The (11-20) surface plane of As1 In2 Sb1 [P3m1, No. 156] (6.7 Å film) was studied in RPBE, where its electron affinity equals 4.1 eV. Within RPBE, the (11-20) surface plane of 4H-ZnS (3.8 Å film) is found to have an electron affinity of 2.6 eV. Experimentally, ZnS (cubic, F-43m) has an electron affinity of 3.9 eV (298 K).